RPBE-D3//r2SCAN+rVV10 run on InMe3 adsorbed on amorphous HfO2 with 6.7 F per nm², coverage 0.84 per nm², intact (remark: not checked against measurements; one small patch, and a learned potential made the glass; the surface is metastable, as it has a lower form) finished: adsorption energy (negative if bound) = -0.92 eV
rev-vdW-DF2 run on adsorbed CH3C(O)N on Ni(111) finished: net adsorbate charge (Bader partitioning of the electron density) = -0.81 e, ΔΦ (after minus before adsorption) at one adsorbate per 0.85 nm² = -0.65 eV, ω_max of the adsorbate (harmonic) = 3065 cm⁻¹
rev-vdW-DF2 run on CoI adsorbed on Al/Co-terminated CoAl(110) (remark: this method missed its lab check; the program warned about an electronic state) finished: formation energy (reference species: Co(s), HI(g), H2(g)) = -0.95 eV
ωB97M-V/SMD//B3LYP-D4 run on Si–N bond cleavage by HF together with H3O⁺ in the silicon nitride cluster model Si(NHSiH3)F2-NHSiH3 in aqueous solution, 3 further explicit waters, etchant at 1 mol/L, its parts already together, associative path (remark: this method missed its lab check) finished: Gibbs free energy of TS5 (H transfer) relative to the separated reactants at 25 °C = -64.9 kJ mol⁻¹, G(fifth intermediate, adduct) − G(separated reactants) at 25 °C = -69.9 kJ mol⁻¹, Gibbs energy ΔG of transition state 6 (silicon–nitrogen bond cleavage) at 25 °C referenced to the reactants at infinite separation = -21.9 kJ mol⁻¹, product-complex free energy at 25 °C, referenced to the free reactants = -80.0 kJ mol⁻¹
ωB97M-V/SMD//B3LYP-D4 run on first intermediate in the aqueous cleavage of the Si-Si bond of Si(SiH3)2(OH)-SiH3 (a cluster model of silicon) by HF2⁻, 2 further explicit waters, etchant at 1 mol/L, associative path; at this point: adduct finished: WBI of the Si–Si bond to the leaving group = 0.96, partial charge on the central Si from IAO population analysis = 0.55 e, partial charge on the leaving silicon from intrinsic atomic orbital analysis = 0.37 e, Si–F Wiberg index for the newly created bond = 0.33
r2SCAN+rVV10 with PBEsol's Born charges and ε∞ run on a (110) superlattice of rutile TiO2 and HfO2, 2 and 1 cation planes in turn, stress-free, space group P-1, the ideal rutile cell's axes a ≤ b, single domain at 0 K and fixed strain (remark: this method missed its lab check; the rutile cell can't hold a distortion that may lower it; undoped rutile TiO2 comes out much too soft) finished: εr (E ⊥ layers, between ±1 MV/cm) = 59.0, change in cross-plane polarization from 0 to 1 MV/cm = 5.13 μC cm⁻², stored energy density at an out-of-plane field of 1 MV/cm = 2.54 J/cm³
HISS run on Si dangling bond (backed by two N and one O) with added OH near the interface of Si4O5N2 on Si(001), 4.1 Å into the amorphous Si4O5N2 from interface 1 (remark: one site in one model; shallow levels aren't counted; a lower structure may be missing) finished: Fermi-level-independent charge state within the band gap of Si = 0.00 e
transition-state theory on ωB97M(2)//PBE0-D3(BJ) run on gas-phase reaction SiH3Br → SiH2 + HBr (remark: not checked against measurements; the saddle lies below the separated products) finished: log10(k∞/s⁻¹) at 200 °C = -18.3, log10(k∞/s⁻¹) at 300 °C = -12.5, log10(k∞/s⁻¹) at 400 °C = -8.4
HSE06 run on the Σ39 (111) twist grain boundary in diamond-cubic Si (remark: not checked against measurements) finished: grain boundary energy = 0.613 J/m^2
r²SCAN run on amorphous InGaZnO4 quenched at 270 K/ps, O atom (bonded to 2 In and 1 Ga; to 3 In and 1 Ga without the defect; 3.39 Å from the defect) at interstitial H (charge +1; as a hydroxyl; nearest metals Ga at 2.5 Å, In at 2.7 Å, Zn at 3.0 Å, In at 3.2 Å and Ga at 3.6 Å) (remark: such values missed their lab check; a learned potential made the glass; the sign means little, as η is near 1) finished: ¹⁷O quadrupolar coupling constant C_Q = -4.65 MHz, quadrupolar asymmetry parameter ηQ = 0.92
HSE06 on r2SCAN geometries run on β-Ga2O3 (C2/m) with substitutional Se_O at a concentration of 1.6×10²¹ cm⁻³ (2.78% of O sites), periodic array of neutral dopants, site beside 3 Ga (1 of them tetrahedral), at the undoped r2SCAN lattice, no spin-orbit coupling (remark: not checked against measurements; other states lie between the host-like edges) finished: calculated Eg between filled and empty bands (doped supercell, sampled k-points) = 3.194 eV
LDA run on perovskite SrTiO3 with 1 Hf for Ti in 4 formula units, (001) film at -3% biaxial strain, space group P4, pseudocubic axes a ≤ b, single domain at 0 K and fixed strain (remark: the same calculation in r2SCAN+rVV10 missed its lab check; for one orientation of the dopants; the cell is polar, so this may be a frozen ferroelectric's response; omits the quantum motion that keeps real SrTiO3 non-polar) finished: relative permittivity normal to the film between −1 and +1 MV/cm = 39.8, field-induced polarization perpendicular to the film at 1 MV/cm, for the stiffer field polarity = 3.29 μC cm⁻², out-of-plane Wst at 1 MV/cm (stiffer field polarity) = 1.61 J/cm³
B3LYP-D4/C-PCM with no outer waters run on aqueous [Zn(NH3)6]²⁺, octahedral, singlet finished: highest vibrational wavenumber in the harmonic approximation = 3575 cm⁻¹
LAK on r2SCAN geometries run on amorphous In-Ga-Zn-O (In:Ga:Zn = 5:1:6), O atom (bonded to 2 In and 1 Zn at 1.93 to 2.19 Å), defect-free, quenched sample 3 (remark: such values missed their lab check; a learned potential made the glass) finished: ¹⁷O quadrupolar coupling constant C_Q = 3.91 MHz
r2SCAN ΔSCF on r2SCAN+rVV10 geometries run on bare β-Si3N4(0001), Zn atom (in C2H5Zn; bonded to C, and to 3 N and Si of the surface) of reacted ZnEt2 (split into C2H5Zn (on N and Si) and C2H5 (on Si)), coverage 0.67 per nm² (remark: its lab check passed, but had no case like this; the surface is metastable, as it has a lower form; its calibration, in a metal, may not carry over; other products may be lower; less sure, as electrons probably drifted into a level that the hole pulls down) finished: BE(Zn 2p3/2) relative to E_vac of the surface prior to adsorption (single-line experimental calibration) = 1028.54 eV
transition-state theory on r2SCAN+rVV10 run on Ge(100)-(2×1) with two H per dimer, one on each dimer atom, reaction Ge-H* + GeCl4 → Ge-Cl* + GeHCl3, 1.28 nm² cell, gas at 10 Pa (remark: this method missed its lab check on sticking probabilities; with estimated vibrations) finished: log10(r_net / s⁻¹) per site at 150 °C, competing reactions neglected = -9.7, log10(r_net / s⁻¹) per site at 250 °C, competing reactions neglected = -7.7, log10(r_net / s⁻¹) per site at 350 °C, competing reactions neglected = -6.4, log10(r_net / s⁻¹) per site at 450 °C, competing reactions neglected = -5.4
PBEsol ΔSCF on HSE06 geometries run on Al-doped HfO2/SiO2 on Si(001), Si atom (bonded to 4 O at 1.61 to 1.62 Å; 2.9 Å into the amorphous SiO2 from the SiO2/HfO2 interface nearest the channel's upper face) in a stack (remark: atoms' shifts narrowly missed their lab check; one small model of the interface; the frozen core made Si's shifts 12% too large in test molecules; includes this model's interface dipole) finished: core-level shift (CLS) of Si 2p from its mean binding energy at interior sites of the silicon layer = 3.23 eV, initial-state (IS) term of the Si 2p core-level shift (CLS) with the mean line inside the Si taken as zero = 1.20 eV, final-state (relaxation) component of the Si 2p chemical shift referenced to the mean peak position inside the silicon = 2.03 eV
binary-encounter-Bethe (BEB) theory on Hartree-Fock orbitals with an ωB97M-V threshold run on gaseous SnH2(vinyl), name: dihydrido(vinyl)tin (remark: not checked against measurements) finished: Maxwell-averaged electron ionisation rate coefficient ⟨σv⟩ at Te = 2 eV = 6e-16 m³/s, Maxwell-averaged electron ionisation rate coefficient ⟨σv⟩ at Te = 3 eV = 3.6e-15 m³/s, Maxwell-averaged electron ionisation rate coefficient ⟨σv⟩ at Te = 5 eV = 1.9e-14 m³/s, Maxwell-averaged electron ionisation rate coefficient ⟨σv⟩ at Te = 10 eV = 8.3e-14 m³/s
harmonic transition-state theory on optB88-vdW//rev-vdW-DF2 run on the reaction CCCHO* → CCCO* + H* on Cu(111) (remark: the same calculation in rev-vdW-DF2 missed its lab check on barriers) finished: log10 of the rate constant of the forward reaction in s⁻¹ at 200 °C = 2.4, log10 of the rate constant of the forward reaction in s⁻¹ at 300 °C = 4.3, log10 of the rate constant of the forward reaction in s⁻¹ at 400 °C = 5.6, log10 of the reverse rate coefficient in s⁻¹ per surface site at 300 °C, for unit coverages of the reacting species = 5.7
optB88-vdW//rev-vdW-DF2 run on *SiH2F → *SiHF + *H on C54-TiSi2(111) (Si-terminated) (remark: not checked against measurements) finished: reaction energy for separately adsorbed reactants and products = -0.26 eV
r2SCAN ΔSCF on r2SCAN+rVV10 geometries run on clean (100)-oriented MgO surface, surface Mg atom (bonded to 5 O, and to O of the adsorbate; 0.1 Å above the adsorbate-free surface's top heavy atom; one of 2 alike) beside reacted acetic acid (split into C2H3O2 (on Mg) and H (on O)), coverage 0.71 per nm² (remark: its calibration, in a metal, may not carry over; other products may be lower) finished: BE(Mg 2p3/2) relative to E_vac of the surface prior to adsorption (single-line experimental calibration) = 53.78 eV
r2SCAN on r2SCAN+rVV10 geometries run on amorphous silicon nitride with excess silicon and 13 at.% incorporated H (SiN:H, simulated as Si52N56H16), reaction Si-N + NH3 → Si-NH2 + H-N of one molecule with one Si-N bond, at one 1.83 Å bond picked for a low product, with the attacked Si bonded to 3 N and 1 Si, and the leaving N to 3 Si at angles of 114° and 125° to the bond (remark: not checked against measurements; the glass is a bond-switching model) finished: ΔE(free molecule + empty glass → pre-reaction complex) = -0.27 eV
ωB97M-V/C-PCM//B3LYP-D4 with no outer waters run on aqueous complex formation ([Cu(H2O)6]^2+ + H3SiO4^- = [Cu(H3SiO4)(H2O)5]^+ + H2O), ligand, in any protonation state: silicate (remark: the same calculation in ωB97M-V/SMD missed its lab check) finished: log10 of the complex formation constant at 25 °C = 18.8
HSE06 run on rutile SnO2 in P42/mnm, Al on Sn's site, charge 0, spin 1/2, about C2v symmetry, nucleus: Sn with 6 O at 2.06 to 2.09 Å, 4.14 Å from the atom with the most spin, mean of 4 alike (remark: the isotropic part lacks core polarization) finished: smallest-magnitude principal value of the ¹¹⁹Sn hyperfine tensor = 10.9 MHz, A(¹¹⁹Sn) principal value (middle in magnitude) = 11.8 MHz, principal ¹¹⁹Sn hyperfine coupling constant of largest magnitude = 12.3 MHz
r2SCAN+rVV10//PBE0-D3(BJ) run on gas-phase reaction Al(N(CH3)2)2Cp → Al(N(CH3)2)Cp + N(CH3)2 (remark: not checked against measurements) finished: enthalpy of reaction at 298 K = 323.3 kJ mol⁻¹
rev-vdW-DF2 run on orthorhombic F6Ir (remark: open d shells are described poorly without a U) finished: maximum phonon frequency without non-analytical term correction (NAC) = 697 cm⁻¹, zero-point vibrational energy (ZPVE) = 0.057 eV/atom, S_vib at 298 K per mole of formula units = 203.2 J/(mol K)
detailed balance with unit sticking on rev-vdW-DF2 run on SiHBr3 adsorbed on Mo/Si-terminated tetragonal MoSi2(110) (remark: this method missed its lab check on binding energies) finished: log₁₀ of the desorption rate coefficient in s⁻¹ at 200 °C = -8.0, log₁₀ of the desorption rate coefficient in s⁻¹ at 300 °C = -3.7, log₁₀ of the desorption rate coefficient in s⁻¹ at 400 °C = -0.7
RPBE run on Au in Fm-3m, No. 225, in shear on (110) along [001], other stresses relaxed finished: true (Cauchy) shear stress when sheared by 1.4% = 0.29 GPa, true (Cauchy) shear stress when sheared by 3.5% = 0.73 GPa, true (Cauchy) shear stress when sheared by 7% = 1.33 GPa
PBEsol + defect scattering theory run on Rh in Fm-3m, Cd on Rh's site finished: Δρ0/c in the dilute limit = 2.99 μΩ cm per at.%
PW6B95-D3(BJ)//ωB97X-D3(BJ) run on the reactant complex of the gas-phase protolysis Ir(MeCp)(cod) + CH3OH → Ir(CH3O)(cod) + MeCpH, singlet; MeCpH: 1-methylcyclopentadiene, cod: 1,5-cyclooctadiene (remark: not checked against measurements) finished: H_rel (298 K, separated reactants as zero) = -27.6 kJ mol⁻¹
CCSD(T)//ωB97X-D3(BJ) run on the gas-phase dissociative ionization e⁻ + RuO2(OH)2 → RuO2(OH)⁺ + OH + 2 e⁻ (remark: not checked against measurements; some of this molecule's thresholds have a large triples correction) finished: thermochemical threshold at 0 K = 12.69 eV
r2SCAN+rVV10//rev-vdW-DF2 run on scission of surface-bound CHOH into surface-bound CH and OH on Pt(111) (remark: the same calculation in rev-vdW-DF2 missed its lab check) finished: activation barrier relative to the adsorbed reactant = 1.04 eV